Calculated properties

ordered NaBr0.5Cl0.5 (space group Cmmm, No. 65); MS1 (remark: doubtful: the cell and its end members may not have kept one structure); enthalpy of mixing ΔH_mix from the P42/mnm end members NaBr and NaCl 2.647 meV atom⁻¹
ordered NaBr0.75Cl0.25 (space group Amm2, No. 38); HSE06 (remark: doubtful: the cell and its end members may not have kept one structure); enthalpy of mixing ΔH_mix from the P42/mnm end members NaBr and NaCl 2.164 meV atom⁻¹